DFT results

Calculations on MnCo₆Pt (No. 25) with MACE-MPA-0 (machine-learned potential) yield an E_f of 0.0 eV per atom.

Calculations on TaWRh₄Ni₂ (No. 8) (2/2 superlattice) with PET-OMat-S (machine-learned potential) yield an E_f of -0.4 eV per atom.